Computed values

crystal, symmetry, system, theory, remark, result
hexagonal lanthanum(III) oxide, "P-3m1, No. 164", "manganese at the lanthanum position (Mn_La), charge 0, spin 2, about C1 symmetry, nucleus: O with 3 La at 2.28 to 2.34 Å, 3.15 Å from the atom with the most spin", DD-PBE0 on HSE06 geometries, -, ¹⁷O A_iso -1.59 MHz; uniaxial hyperfine constant b of the oxygen-17 nucleus (A∥ = a + 2b) -0.76 MHz; electric quadrupole interaction constant eQV_zz/h of O-17 1.08 MHz; atomic spin population (Voronoi partitioning) 0.014 electrons
"V_Te–C_Te vacancy–substitution complex, coplanar, in isolated monolayer 2H-MoTe2", -, -, HSE06, such values missed their lab check, trap level Et − Ev (+/0) 0.00 eV; trap depth Ec − Et (+/0) 1.57 eV; charge-state transition energy E(+1/0) on the absolute vacuum scale -5.22 eV; trap level Et − Ev (0/-) 0.92 eV; trap depth Ec − Et (0/-) 0.65 eV; charge-state transition energy E(0/-1) on the absolute vacuum scale -4.30 eV
hafnium orthosilicate, "I4_1/amd, No. 141", "phosphorus–phosphorus complex (P_Si–P_Si), charge 0, atom: O with 1 P at 1.55 Å and 2 Hf at 2.22 to 2.34 Å, 1.5 Å from the defect", r2SCAN, -, O Bader charge q (ground state) -1.49 e; defect-induced change in the Bader charge on oxygen -0.01 e
gas-phase dissociative electron attachment e⁻ + CrO2(OH)(OtBu) → CrO(OH)(OtBu) + O⁻, -, -, r2SCAN-D4//ωB97X-D3(BJ), not checked against measurements; the double hybrid and the other functionals disagree, 0 K thermochemical threshold energy 3.74 eV
C2H5 adsorbate on Ir(111) precovered with ethylcyclopentadienyl at an areal density of 1.9 nm⁻², -, surface cell area 1.61 nm², r2SCAN+rVV10//rev-vdW-DF2, the same calculation in rev-vdW-DF2 missed its lab check on clean surfaces, "E_f (vs. CH4(g), H2(g)) 0.85 eV"
a Ge dangling bond (backed by two Ge and one Si) near the interface of SiO2 on relaxed Si0.25Ge0.75(001), -, "0.5 Å into the Si0.25Ge0.75 from interface 2, total charge 0, reaction: Ge• + HF → Ge-F + H", r2SCAN, one path at one site in one model; not checked against measurements, energy of reaction (final minus initial state) 1.43 eV
C on an inner site of N in free-standing monolayer WSi2N4, -, -, rev-vdW-DF2, "a shallow level, mostly set by the cell's size; depends on the cell's size; such values missed their lab check", trap level Et − Ev (0/-) 0.42 eV; trap depth Ec − Et (0/-) 1.66 eV; charge-state transition energy E(0/-1) on the absolute vacuum scale -4.92 eV
alpha-aluminium oxide, -, "zinc–magnesium complex (Zn_Al–Mg_Al), charge -1, spin 1/2, about C1 symmetry, nucleus: Al with 6 O at 1.86 to 1.97 Å, 1.86 Å from the atom with the most spin", DD-PBE0 on HSE06 geometries, "HSE06, which gave the structure, may spread the hole too far", ²⁷Al CQ -1.91 MHz; atomic spin population (Voronoi partitioning) -0.005 electrons
Mo(NH2)(PF3)(ad) → Mo(NH)(PF3)(ad) + H(ad) on β-Mo2N(001) (Mo/N-terminated), -, -, harmonic transition-state theory on optB88-vdW//rev-vdW-DF2, the same calculation in rev-vdW-DF2 missed its lab check on barriers, log10 of the rate constant of the forward reaction in s⁻¹ at 200 °C 0.6; log10 of the rate constant of the forward reaction in s⁻¹ at 300 °C 2.6; log10 of the rate constant of the forward reaction in s⁻¹ at 400 °C 4.1
"Si0.5Ge0.5(100)-(2×1), with one H on each dimer atom", -, "etch step H(g) → H (on the site's neighbour Si), with the surface's Si-Si parted (the first reaction of H• near the Ge-Si back bond of (*Ge)(*Si)(*SiH)GeH), near the site: one Si that starts bonded to Si at 2.34, Si at 2.36, Si at 2.39 and Ge at 2.40 Å, 1.22 nm² cell", r2SCAN+rVV10, one random arrangement of the alloy, "out-of-plane dipole change per cell with the reaction products still adsorbed (relative to the surface before reaction, positive outwards) -0.07 e Å"
W2N, I41/amd, "free-standing 0.93 nm diameter [100] nanowire, 24 atoms per repeat, as W16N8, 300 K, current along the wire", PBEsol + non-self-consistent spin-orbit coupling on rescaled r2SCAN geometries, not checked against measurements, ballistic conductance 3.81 G₀; G_ballistic/A 0.442 ×10¹⁵ S/m²; (G_bal/A)/(G_bal/A)_bulk 0.496; conductivity relative to bulk at the same constant relaxation time 0.360
m-hafnium dioxide, -, "hydrogen–sulfur complex (H_i–S_O), 3-coordinate O site, mean O–Hf bond length 2.08 Å, spin-only moments 0 μB (charge +3) and 1 μB (charge +2)", r2SCAN, it has rearranged away from the named sites; one charge is never the lowest (negative U); the host also self-traps holes; such energies were too low in their lab check, E_abs for hole photoemission to the valence band from q = +3 (vertical) 3.65 eV
Ti2CN, "I4_1/amd, No. 141", "B bound to the Ti vacancy, B in V_Ti (1 N, 2 C nearby), solution energy with vacancy formation, B from B2H6, H2 released, μ_Ti = elemental Ti", r2SCAN, not checked against measurements, solution energy E_sol excluding zero-point energy 5.14 eV; solution energy E_sol including zero-point energy 4.83 eV
Mo(110)/monoclinic HfO2(010)/Mo(110) stack, -, "Mo atom (bonded to 1 O at 2.23 Å, 9 Mo at 2.65 to 3.32 Å and 1 Al at 2.71 Å; bonded to the added Al; in the electrode's outer plane) at Al on Mo's site (in the electrode's outer plane) in a stack", r2SCAN, one small model of the interface, q_Bader(Mo) in the ground state -0.18 e
"initially bare Pd(111), after adsorbing 22.9 F per nm²", -, 0.79 nm² cell, r2SCAN+rVV10, "a rebuilt layer, which a real surface needn't reach; from a provisional projection; r2SCAN+rVV10's magnetism here may be an artefact", "average ICOHP per intact Pd–Pd back bond before the surface is modified, for a lifted surface Pd that goes on to bind 4 added F -0.96 eV; ⟨ICOHP⟩ of intact backbonds to Pd after modification (lifted surface Pd bound to 4 added F) -0.71 eV"
the gas-phase oxidative addition Ir(Me-amd)(CO) + CH3OH → IrH(Me-amd)(CH3O)(CO), -, "Me-amd: N,N'-dimethylacetamidinate", ωB97X-D3(BJ), -, r(O···H) in the product (cleaved bond) 2.96 Å; Mayer's bond order for the ruptured oxygen-hydrogen bond in the reaction product 0.04; r(Ir–O) for the bond formed in the product 1.94 Å; MBO of the newly formed Ir–O bond in the product 0.81; r(Ir–H) for the bond formed in the product 1.54 Å; MBO of the newly formed Ir–H bond in the product 0.95
diamond cubic elemental silicon, -, "ruthenium interstitial defect (Ru_i), 1×10^20 uncharged defects per cm³, each with 2 unpaired electrons", PBEsol (partly with r2SCAN force constants) + T-matrix and Boltzmann transport, "the same calculation in r2SCAN missed its lab check; leaves out scattering by the defect's spin or reorientation; from a small supercell, whose images affect the defect strongly", average rate of phonon scattering by defects at 1 THz 0.56 ns⁻¹; average rate of phonon scattering by defects at 1.5 THz 4.1 ns⁻¹; average rate of phonon scattering by defects at 2 THz 24 ns⁻¹; average rate of phonon scattering by defects at 3 THz 190 ns⁻¹; average rate of phonon scattering by defects at 4 THz 120 ns⁻¹; average rate of phonon scattering by defects at 6 THz 96 ns⁻¹
ZnS, F-43m, "Cu on Zn's site at the S core of the 30° Shockley partial, Burgers vector 1/6⟨112⟩, line along ⟨110⟩, glide plane (111), core structure: glide set, unreconstructed, one defect per 15.2 Å of line", HSE06 on r2SCAN geometries, the same calculation in r2SCAN missed its lab check in Si, "segregation energy to the dislocation for charge state 0, sign chosen so that positive means attraction 0.37 eV"
gaseous TaCl3Br2, -, name: dibromotrichlorotantalum, binary-encounter-Bethe (BEB) theory on G0W0 levels//ωB97X-D3(BJ), not checked against measurements, maximum total electron ionization cross section σ_max 22.9 Å²; electron energy at the ionization cross section maximum 66 eV
ruthenium metal, "P6_3/mmc, No. 194", "random substitution of ruthenium by bromine, c = 3.1/100 per lattice site", PBEsol, -, minimum interatomic distance r_min for Br-Br pairs 2.98 Å; minimum Br–Ru nearest-neighbor distance 2.44 Å; minimum interatomic distance r_min for Ru-Ru pairs 2.52 Å
activated complex for nitrogen diffusion into the (100) face of CoSi terminated by cobalt and silicon, -, "N adlayer at 5.1 atoms nm⁻², 4 per cell, its weakest-bound atom between the most stable site no deeper than 2.15 Å and the most stable site 2.15–4.3 Å deep, other adatoms left on the surface", rev-vdW-DF2, the saddle leads to a state with another adatom moved, lower of the two N vibrational frequencies perpendicular to the path (host atoms fixed) 387 cm⁻¹; vibrational wavenumber of N in the frozen host (upper of two modes normal to the path) 820 cm⁻¹
Al3Ir, "P6_3/mmc, No. 194", "freestanding 0.64-nm-thick (11-20)-oriented thin film, 3-monolayer film, J ∥ [1-100], 300 K", RPBE on rescaled r2SCAN geometries, not checked against measurements, conductance per unit width in the ballistic limit (Fermi energy shifted by -0.2 eV) 4.14 G₀/nm; conductance per unit width in the ballistic limit (Fermi energy shifted by -0.1 eV) 4.56 G₀/nm; conductance per unit width in the ballistic limit (Fermi energy shifted by +0.1 eV) 4.11 G₀/nm; conductance per unit width in the ballistic limit (Fermi energy shifted by +0.2 eV) 3.87 G₀/nm
the reaction Ni(EtCp)2* → Ni(cyclo[C(CHCH3)CHCHCHCH])(EtCp)* + H* on Ni/Si-terminated NiSi(111) precovered with 7.8 Ni per nm², -, 1.54 nm² cell, rev-vdW-DF2, this method missed its lab check on clean surfaces' barriers, "apparent activation barrier, referenced to the gas-phase reactant -1.80 eV"
diffusion of H within the plane of the Σ3 (111)/[1-10] symmetric tilt GB of FCC Cu, -, -, r2SCAN, this method missed its lab check, "ΔE_sub of H relative to the most stable H state there 0.90 eV; relative energy of interstitial H, referenced to the most stable H state there 0.00 eV"
added nitrogen atom in amorphous Ta50Si20N30, -, results from individual cells averaged, r2SCAN, "not checked against measurements; the glass itself settled at a site, which makes this unsure; exchange with the host's own atoms wasn't searched, and may be easier; a learned potential made the glass", ZPE correction to the diffusion activation energy -0.03 eV
reaction ScCp3* → ScCp2* + (Cp)* on Al/Sc-terminated Al3Sc(111) precovered with 10.3 Sc per nm², -, surface cell area 2.03 nm², r2SCAN+rVV10//rev-vdW-DF2, "the same calculation in rev-vdW-DF2 missed its lab check on clean surfaces' barriers; may include the slab's own magnetism; an adsorbed state may be short-lived; it may split as it lands; the program warned about an electronic state; only an estimate, as no saddle converged", transition-state energy relative to the adsorbed reactant 0.51 eV
In_i near the a-Al2O3/a-InGa3Zn2O8 interface, -, "4.9 Å into the amorphous Al2O3 from interface 2, bonded to 5 O at charge +3, bonded to 2 O at charge +1, Fermi level at the VBM of amorphous InGa3Zn2O8, against tetragonal In", HSE06, one site in one model; includes a wider rearrangement of the stack; the defect moves or rebonds away from this site; a hybrid's energy for a metal is a doubtful reference; not checked against measurements, E^f (q = +3) -7.22 eV; E^f (q = +2) -4.04 eV; E^f (q = +1) -1.11 eV
dissociation of aqueous [TiO(H2PO4)2(H2O)3] into H⁺ and [Ti(H2PO4)2(OH)3(H2O)]⁻, -, "ligand, in any protonation state: phosphate", r2SCAN-D4/SMD//B3LYP-D4 with 12 explicit outer waters, the same calculation in ωB97M-V/SMD missed its lab check; the method's mean absolute error on like measurements is 2.6 log units, acidity constant pK_a at 25 °C -0.8
amorphous Ga-Zn oxide (Ga:Zn = 1:1), -, "Zn atom (with a share of the trapped electrons; neighbours O at 1.92, 2.04 and 2.37 Å; nearest metal Ga at 2.51 Å; 3.38 Å from the defect) at interstitial H (charge -1; as a hydroxyl; nearest metals Zn at 2.5 Å, Ga at 2.5 Å, Zn at 2.5 Å, Ga at 2.6 Å and Ga at 3.0 Å)", r2SCAN ΔSCF, "not checked against measurements; a learned potential made the glass; metals trap two of the electrons; includes a lasting rearrangement of the glass; without the cell's charged background, about 0.2 eV higher per unit of positive charge", Zn 2p core-level binding energy shift relative to the Zn average in the defect-free film -0.01 eV
rutile titania, -, "magnesium at the titanium position (Mg_Ti), total magnetic moment 1 μB for q = -1 and 0 μB for q = -2", DD-r2SCAN + one-dimensional multiphonon theory with HSE06 coupling, "one charge is never the lowest (negative U); depends on the cell's size; the host also self-traps holes; from an extrapolated curve; other routes probably dominate; such values missed their lab check badly, and real capture can be far faster", "direct non-radiative multiphonon capture cross-section for holes at 300 K, defect initially in charge state -2 3.6e-16 cm²"
Ni2Al3, P-3m1, "dissolved Mn, rich limits set by the pure elements or spontaneous vacancies, ignoring other compounds", RPBE on r2SCAN geometries, the same calculation in r2SCAN missed its lab check; this route is in doubt, "activation energy for Ni-vacancy-mediated diffusion at equilibrium under Ni-rich conditions, referenced to the most stable site 5.49 eV; equilibrium activation energy Q for diffusion via Al vacancies in the Ni-rich limit, measured from its lowest-energy site 2.40 eV; equilibrium activation energy Q for diffusion via Ni vacancies in the Al-rich limit, measured from its lowest-energy site 2.58 eV; activation energy for Al-vacancy-mediated diffusion at equilibrium under Al-rich conditions, referenced to the most stable site 4.45 eV"
Nb_3 cluster on the bare TiSi2(001) surface of the C54 phase, -, "best structure found, including reacted configurations", PBEsol, "the same calculation in r2SCAN+rVV10 missed its lab check; may include a change of the surface itself; it reacts with the surface, and a lower structure may well be missing; the thin slab distorts; the surface is metastable, as it has a lower form", energy per atom to break the cluster up completely into isolated adatoms on the surface -1.03 eV; ΔE per atom relative to bulk metal 0.04 eV